DFT results

- 2×1-reconstructed Si(001), otherwise H-terminated, reaction SiH3Cl(g) → SiH3* + Cl* (dissociative adsorption; SiH3 goes to the Ge atom and Cl to the Si atom) at the two atoms of one dimer (bare Si and bare Ge), in-plane supercell area 2.36 nm²: transition-state theory on ωB97M-V//r²SCAN+rVV10 with a CCSD(T) cluster correction (remark: r2SCAN+rVV10 missed its lab check on barriers) lg(k/s⁻¹), adsorbed state → TS, at 800 °C 10.5, lg(k/s⁻¹), adsorbed state → TS, at 1000 °C 10.7
- alpha-cristobalite SiO₂ (101) surface, single silanol coverage 4.9 /nm², reaction O-H* + VOCl3 → O-VOCl2* + HCl (first ligand exchange), in-plane supercell area 1.63 nm²: transition-state theory on HSE06-D3(BJ)//r²SCAN+rVV10 (remark: r2SCAN+rVV10 missed its lab check on barriers) lg(k/s⁻¹), adsorbed state → TS, at 300 °C 8.0, lg(k/s⁻¹), adsorbed state → TS, at 400 °C 8.6
- otherwise H-covered Si(001)-2×1, strained by −3.0% in its plane, reaction Cl* + H* → HCl(g) (recombinative desorption) with one atom from each of two neighbouring top atoms that aren't dimerised (SiH-Cl and SiH-H), 2.22 nm² cell: transition-state theory on ωB97M-V//r²SCAN+rVV10 with a CCSD(T) cluster correction (remark: r2SCAN+rVV10 missed its lab check on barriers; a lower path may exist) lg(k/s⁻¹) at 400 °C -3.7, lg(k/s⁻¹) at 600 °C 0.1, lg(k/s⁻¹) at 800 °C 2.5, lg(k/s⁻¹) at 1000 °C 4.2
- otherwise H-covered Ge(001)-2×1, reaction SiH2CH3* → SiH* + CH4(g) (elimination from an adsorbed fragment; the group's CH3 leaves with one of its own H atoms) at the two atoms of one dimer (Ge-SiH2CH3 and Ge-H), 2.56 nm² cell: transition-state theory on r²SCAN+rVV10 (remark: not checked against measurements) log10(k/s⁻¹) from the start of the reaction path at 300 °C -10.9, log10(k/s⁻¹) from the start of the reaction path at 400 °C -7.3, log10(k/s⁻¹) from the start of the reaction path at 500 °C -4.6